{"formula": "the reaction N2H4* → NH2NH* + H* on Mo(110) precovered with 12.5 NH per nm²", "case": "1.12 nm² cell", "xc": "rev-vdW-DF2", "remark": "not checked against measurements", "reaction energy with each species adsorbed separately [eV]": -0.53}
{"formula": "dissociation of adsorbed RuO(CH₂CHCHCH₂) into adsorbed Ru(CH₂CHCHCH₂) and O on Ru(10-15)", "xc": "rev-vdW-DF2", "remark": "this method puts whole depositions too far uphill; a bond is so stretched that an adsorbate may be little more than its pieces", "reaction energy with each species adsorbed separately [eV]": -0.50}